Computed values

Within PBE, a (110) thin film of ScInN2 (approximately 9 Å thick, {100} in cubic notation, with gallium replacing the outermost scandium) is found to have a density of states N(E) averaged over approximately EF ± 0.2 eV of 0.066 states/eV per atom.
Within PBEsol, Ga3N2As in Imm2 is found to have a density of states N(E) averaged over approximately EF ± 0.2 eV of 0.055 states/eV per atom.
orthorhombic MgAg2(001) in Immm (8.8-Å-thick slab) was studied in PBE+SOC, where its density of states N(E) averaged over approximately EF ± 0.2 eV equals 0.287 states/eV per atom.
rhombohedral Zr4C3N in R-3m was studied in r2SCAN, where its density of states N(E) averaged over approximately EF ± 0.2 eV equals 0.153 states/eV per atom.
rhombohedral HfZrTi2N4 in R-3m was studied in PBEsol, where its density of states N(E) averaged over approximately EF ± 0.2 eV equals 0.383 states/eV per atom.
Within PBE, CoCu in P2/m is found to have a density of states N(E) averaged over approximately EF ± 0.2 eV of 0.831 states/eV per atom, a spin polarisation near the Fermi level of -60.51 % and a maximum local spin moment of 1.564 μB.
Within PBE+D3(BJ), the (10-10) surface of fully lithiated graphite (LiC6) (11.2-Å-thick slab) is found to have a density of states N(E) averaged over approximately EF ± 0.2 eV of 0.281 states/eV per atom.
CuO in P42/mmc was studied in PBE, where its density of states N(E) averaged over approximately EF ± 0.2 eV equals 0.543 states/eV per atom and its mean Fermi speed equals 3.040 10⁵ m/s.
Within r²SCAN+rVV10, a nanosheet of CdI2-type VTe2 (1 layer thick) is found to have a density of states N(E) averaged over approximately EF ± 0.2 eV of 0.541 states/eV per atom, a spin polarisation near the Fermi level of 69.18 % and a maximum local spin moment of 1.545 μB.
orthorhombic PdNiSi2 in Pmn21 was studied in r2SCAN (remark: doubtful), where its density of states N(E) averaged over approximately EF ± 0.2 eV equals 0.242 states/eV per atom.
Within WC, alpha-NiS in P63/mmc is found to have a density of states N(E) averaged over approximately EF ± 0.2 eV of 0.655 states/eV per atom.
Within PBE, B1 LaSb (remark: doubtful) is found to have a density of states N(E) averaged over approximately EF ± 0.2 eV of 0.134 states/eV per atom.